Computed values

| Compound | Space group | Functional | Remark | E<sub>form</sub> [eV atom⁻¹] |
|---|---|---|---|---|
| Zn<sub>5</sub>MgP<sub>4</sub> | P-42m | PET-OMat-S (machine-learned potential) | - | -0.1 |
| Ta<sub>4</sub>CN | P31m | GGA-PBEsol | - | -0.9 |
| PtSn2 | I4/mmm | GGA-PBEsol | doubtful: it includes the strain energy of another functional's geometry | -0.3 |
| Cu<sub>2</sub>Ni<sub>2</sub>Co | I4/mmm | r²SCAN | doubtful: it includes the strain energy of another functional's geometry | 0.1 |